{"compound": "Cd5(SH)2S3Br2", "space_group": "P21/m", "method": "HSE06+D3", "theoretical direct gap Eg^dir [eV]": 2.04, "theoretical band gap in the presence of spin-orbit coupling [eV]": 2.00, "density ρ [g/cm³]": 4.38, "energy relative to competing phases [meV/atom]": 27}
{"compound": "CaMg₃Ni₂H₈", "space_group": "C2/c", "method": "DFT-r2SCAN", "net magnetization [μB per atom]": 0.00}
{"compound": "Ra₃BaSrO(O₂)₄", "space_group": "P4/nmm", "method": "DFT-r2SCAN", "density ρ [g/cm³]": 7.00, "energy relative to competing phases [meV/atom]": 25, "atomisation energy per atom [eV atom⁻¹]": 4.52}
{"compound": "Nb2Ni3Si", "space_group": "R-3m", "method": "DFT-r2SCAN", "compression modulus [GPa]": 224}
{"compound": "Si₂C", "space_group": "P4₂/ncm", "method": "DFT-r2SCAN", "formation enthalpy [eV atom⁻¹]": 0.03}
{"compound": "Ti₃Te₂O₁₂", "space_group": "P3̄1c", "method": "DFT-r2SCAN", "formation enthalpy [eV atom⁻¹]": -2.15}
{"compound": "Cu24PaAs7S32", "space_group": "P-42m", "method": "r2SCANh", "formation enthalpy [eV atom⁻¹]": -0.38}
{"compound": "dolomite CaMg(CO₃)₂", "method": "r2SCAN+U", "formation enthalpy [eV atom⁻¹]": -2.42, "measured": "formation enthalpy = -558.8 kcal/mol (298 K)"}
{"compound": "ThSbSe", "space_group": "P4/nmm", "method": "DFT-r2SCAN", "net magnetization [μB per atom]": 0.00}
{"compound": "CoGa₂Al₆", "space_group": "P6̄2m", "method": "DFT-r2SCAN", "volume per atom [A^3/atom]": 15.6}
{"compound": "L12 TiIr₃", "space_group": "Pm3̄m", "method": "DFT-r2SCAN", "average energy of a set of vacancies [eV]": 3.07}
{"compound": "ScTiW₂ (311)", "space_group": "Fm3̄m", "method": "DFT-r2SCAN", "work function φ [eV]": 3.36}